First-principles data

Formula, Symmetry, System, Functional, Remark, Result
outward diffusion of H at the Si-terminated MnP-type RhSi(011) surface, -, "axes b < a < c, the most weakly bound atom of an adsorbed layer of 10.1 H atoms/nm² (8 per cell), with the others left on the surface, from its most stable site 2.15 to 4.3 Å deep to that up to 2.15 Å deep, no tunneling", BEEF-vdW + harmonic transition-state theory on rescaled rev-vdW-DF2 geometries and vibrations, not checked against measurements, log10 of the rate constant in s⁻¹ (200 °C) 9.9; log10 of the rate constant in s⁻¹ (300 °C) 10.5; log10 of the rate constant in s⁻¹ (400 °C) 11.0
dissociation of SiH2I2* into SiHI2* and H* on the Si-terminated C54 TiSi2(111) surface precovered with 8.8 Br atoms/nm², -, A = 1.36 nm², harmonic transition-state theory on RPBE//rev-vdW-DF2, "the layer has a lower arrangement that the search missed; the barrier may be too high, as the path starts above the reactants' lowest state; the surface itself rearranges; counts from the reactant's rearranged layer; the top may be too high, as its layer is in a higher form than the reactant's; the search may have missed a lower arrangement of the layer; may include a further rebuilding of the surface; the layer is metastable", "log10 of the reaction probability per collision from the gas (300 °C, if the layer doesn't block it) -30.4"
orthorhombic antimony triselenide, Pnma, "substitutional zirconium on the antimony site (ZrSb), at the 4c position, 5 × Se at ⟨d⟩ = 2.84 Å", DD-RSH-CAM, -, "distance from the Zr atom to its nearest neighbour, Se (charge +1) 2.72 Å; displacement of the Zr atom from the lattice site (charge +1) 0.46 Å; distance from the Zr atom to its nearest neighbour, Se (charge -1) 2.73 Å; displacement of the Zr atom from the lattice site (charge -1) 0.45 Å"
amorphous 2:1:3 indium-gallium-zinc oxide, -, "O atom (neighbours Ga at 1.85 Å (which has 4 O), In at 2.03 Å (4 O), In at 2.18 Å (5 O); 2.21 Å from the defect) at an O vacancy (charge +2; the missing O was bonded to 3 In and 1 Ga; nearest metals In at 2.2 Å, In at 2.3 Å, In at 2.5 Å, Ga at 2.6 Å and Ga at 3.1 Å), broadened by 1 eV, energy scale aligned to the experimental peak of ZnO", r2SCAN with half a core hole, such values missed their lab check; a learned potential made the glass, onset of the O K-edge absorption (where the cross-section reaches 0.25 Mb) 531.19 eV; centroid of the O K-edge absorption (over 528 to 548 eV) 538.79 eV; peak energy of the O K-edge absorption (1st of 4 peaks) 532.9 eV; peak energy of the O K-edge absorption (2nd of 4 peaks) 534.8 eV; peak energy of the O K-edge absorption (3rd of 4 peaks) 537.4 eV; peak energy of the O K-edge absorption (4th of 4 peaks) 543.6 eV
reaction HfHCp(NH)Cl* → HfCp(NH)Cl* + H* on Hf/N-terminated HfN(100), -, -, rev-vdW-DF2, this method puts whole depositions too far uphill, reaction energy (each species adsorbed separately) 0.46 eV
gold, Fm-3m, "manganese replacing gold at the pure edge (1/2)⟨110⟩ dislocation, Burgers vector b = 1/2⟨110⟩, ξ = ⟨112⟩, glide on (111), linear defect density of 1 per 10.0 Å", RPBE on PBEsol geometries, "the same calculation in r2SCAN missed its lab check in other metals; only the best place tried, as it's hardly bound or is repelled", binding energy to the dislocation (positive if they attract) 0.03 eV
YAl3N4, Cm, "substitutional palladium on the yttrium site (PdY), ordered alloy", DFT-r2SCAN, the spin is unsure, "local moment on the Pd atom (charge -1, in its PAW sphere) 0.97 μB; local moment on the Pd atom (charge -2, in its PAW sphere) 0.47 μB"
rocksalt magnesia, -, "vacancy-boron pair (VO–BMg), charge 0, spin 1/2, about Cs symmetry, nucleus: O with 6 Mg at 2.09 to 2.18 Å, 4.55 Å from the atom with the most spin, mean of 2 alike", DFT-HSE06, -, principal ¹⁷O hyperfine value (smallest in size) -13.7 MHz; principal ¹⁷O hyperfine value (middle in size) -13.8 MHz; principal ¹⁷O hyperfine value (largest in size) -18.3 MHz; core-polarization part of the isotropic ¹⁷O hyperfine coupling 0.89 MHz
monoclinic ZrO2, P21/c, "interstitial N, net spin 1 μB at charge +2 and 0 μB at charge +1", DFT-HSE06, "the host also self-traps holes; from an extrapolated curve; such barriers missed their lab check, and real ones can be far lower", classical capture barrier from the configuration-coordinate curves (hole capture at charge +1) 0.03 eV
"freestanding HfO2 membrane with (111) faces and 3 cation layers, derived from the polar oIII polymorph (Pca2_1)", -, "top and bottom surfaces each losing 4 O per 45 Å² cell and gaining 2 F per O lost, polar direction c", one-shot HSE06 on r2SCAN+rVV10 orbitals and geometries, not checked against measurements; it may have no barrier to the lower form; only metastable, "change in ionisation energy from the bare film (from the bulk band edge, mean of both faces) 2.27 eV"
amorphous 1:4:1 indium-gallium-zinc oxide, -, "In atom (bonded to 5 O at 2.01 to 2.46 Å), pristine, quenched model 5", LAK on r2SCAN geometries, "such values missed their lab check, which had only other elements; a learned potential made the glass", quadrupole coupling C_Q of ¹¹⁵In 387 MHz
low quartz (silicon dioxide), -, "hafnium-fluorine pair (HfSi–FO), spin magnetic moments of 1 and 0 μB in charge states 0 and -1, respectively, metastable in charge state 0", DFT-HSE06, "one charge is never the lowest (negative U); it has rearranged away from the named sites; one vibration describes it poorly; such barriers missed their lab check, and real ones can be far lower", classical capture barrier from the configuration-coordinate curves (electron capture at charge 0) 0.04 eV; Marcus capture barrier (electron capture at charge 0) 0.08 eV; Marcus capture barrier (hole capture at charge -1) 0.36 eV